Computed values

## La2InGaC2O2 (P3m1, trigonal)
GGA-PBEsol results
wavenumber of the lowest-lying optical phonon at the Brillouin zone centre (negative if imaginary): 64.67 1/cm

## Sb2O3 (C2/m)
HSE06+D3 results
theoretical bandgap energy: 2.10 eV
observed: Sb2O3 (senarmontite, Fd-3m): band gap = 4.2 eV

## IrCoIn2 (P4/mmm)
MACE-MPA-0 (machine-learned potential) results
incompressibility: 146 GPa

## BiNi2GaO6 (R3, rhombohedral), -3.6% biaxial (11-20) strain at constant perpendicular cell length
HSE results
theoretical bandgap energy: 1.14 eV

## Pb3Sn2HgTe6 (C2/m)
HSE results
volume per atom: 32.6 Å^3/atom

## Sr2ZnBN3 (P4/mmm, tetragonal)
HSE results
remark: doubtful: it includes the strain energy of another functional's geometry
formation energy from the elements: -0.56 eV atom⁻¹

## CsGeH (P21/m)
GGA-PBEsol results
volume per atom: 26.8 Å^3/atom

## Fe5Co3B8 (Cm, monoclinic)
GGA-PBEsol results
spin polarization P close to the Fermi level: -55.33 %
maximum local spin moment: 1.087 Bohr magnetons

## LaInCdTeSe2 (Pm, monoclinic)
r²SCAN results
average Cd-site bond length (4 nearest neighbors): 2.782 Å

## In5MnPt6 (Immm, orthorhombic)
DFT-LDA results
total magnetic moment per atom: 0.35 Bohr magnetons per atom

## TaMo6 (Fmmm, orthorhombic)
HISS results
theoretical bandgap energy: 0.00 eV

## Y4ZnPdAu2Al8 (Cm, monoclinic), ε_[001] = +3%, uniaxial
r²SCAN results
cell length a: 8.779 Å
b: 13.50 Å
unit-cell parameter c: 5.747 Å
density: 6.084 g/cm³
mean nearest-neighbour distance: 2.720 Å
minimum first-shell coordination distance d_min of Zn: 2.704 Å

## Na2SeS (P63mc), -0.8% biaxial strain in the (10-10) plane
DFT-LDA results
E_strain: 0.675 meV atom⁻¹
mean in-plane stress σ∥ (positive = tensile): -0.440 GPa

## CuGaSeS (P-4)
SCAN+rVV10 results
remark: doubtful: it includes the strain energy of another functional's geometry
formation energy from the elements: -0.60 eV atom⁻¹

## Na2Se5 (C2/m, monoclinic)
HSE results
electron band mass: 0.28 m₀

## CaLa2SnO6 (R-3, rhombohedral)
DFT-LDA results
hole effective mass (harmonic mean over directions): 1.272 m₀